Simulation summary

Formula  Symmetry  Theory  Remark  Mixing energy relative to Ta3N5 and V3N5 in the Cmcm structure [meV atom⁻¹]
V3Ta3N10  Amm2, orthorhombic  PBEsol  doubtful: the cell and its end members may not have kept one structure  35.03